Simulation summary

With HSE06, we obtain for the hydrogen–magnesium complex (H_i–Mg_B) in c-BN (ground-state structure at each charge state q) (remark: one charge would lose its carrier to a band; not checked against measurements) a (0/1+) level relative to the valence band maximum of -0.02 eV, a pressure coefficient of ε(+1/0) − EV of 0 meV/GPa and a pressure coefficient of the energy separation from the (+1/0) level up to the CBM of 4 meV/GPa.
Calculations on an extra Ni atom in densified amorphous SiO2 (lowest-energy site per supercell, averaged over supercells) with HSE06 on r2SCAN geometries (remark: not checked against measurements; the glass is a bond-switching model) yield a (1+/2+) level relative to the valence band maximum of 2.77 eV, a (0/1+) level relative to the valence band maximum of 4.86 eV and a (1−/0) level relative to the valence band maximum of 5.59 eV.
Calculations on interstitial chromium (Cr_i) in antimonselite (Sb2Se3) with HSE06 (remark: a lower state may be missing; less sure for a partly filled d or f shell; a charge may not be stable; this method missed its lab check) yield a (3−/1−) level relative to the valence band maximum of 1.32 eV, a (3−/1−) level's depth below the conduction band minimum of 0.13 eV, a (4−/3−) level relative to the valence band maximum of 1.39 eV and a (4−/3−) level's depth below the conduction band minimum of 0.05 eV.
With DD-r2SCAN, we obtain for the germanium–calcium complex (Ge_Ga–Ca_Ga) in monoclinic Ga2O3 (ground-state structure at each charge state q) (remark: not checked against measurements) a (0/1+) level relative to the valence band maximum of 1.26 eV, a pressure coefficient of ε(+1/0) − EV of -6 meV/GPa and a pressure coefficient of the energy separation from the (+1/0) level up to the CBM of 51 meV/GPa.
Calculations on Ir on Sr's site in cubic SrTiO3 (Pm-3m) with r2SCAN with HSE06 band edges (remark: spin-orbit coupling matters here, and is left out; less sure for a partly filled d or f shell; a charge may not be stable; the host's gap is unsure) yield a (2+/3+) level relative to the valence band maximum of 1.35 eV, a (2+/3+) level's depth below the conduction band minimum of 1.98 eV, a (1+/2+) level relative to the valence band maximum of 1.51 eV and a (1+/2+) level's depth below the conduction band minimum of 1.82 eV.
With r2SCAN, we obtain for the phosphorus–carbon complex (P_Si–C_O) in alpha-quartz SiO2 (spin magnetic moments of 0 and 1 μB in charge states +3 and +2, respectively) (remark: one charge is never the lowest (negative U); the pair isn't bound at some charges; an unsure charge correction; this method missed its lab check) a (2+/3+) level relative to the valence band maximum of 0.47 eV and a (2+/3+) level's depth below the conduction band minimum of 6.14 eV.
With DD-r2SCAN, we obtain for the strontium–nitrogen complex (Sr_Hf–N_O) in m-HfO2 (ground-state structure at each charge state q) (remark: not checked against measurements) a (2+/3+) level relative to the valence band maximum of 1.29 eV, a pressure coefficient of ε(+3/+2) − EV of -8 meV/GPa and a pressure coefficient of the energy separation from the (+3/+2) level up to the CBM of 16 meV/GPa.
With HSE06, we obtain for a bismuth atom occupying a selenium lattice site (Bi_Se) in gamma-InSe (R3m) (3a site, CN = 3 (In), d_avg = 2.65 Å) (remark: may be too deep; spin-orbit coupling matters here, and is left out; not checked against measurements) a (1−/0) level relative to the valence band maximum of 0.22 eV and a (1−/0) level's depth below the conduction band minimum of 0.93 eV.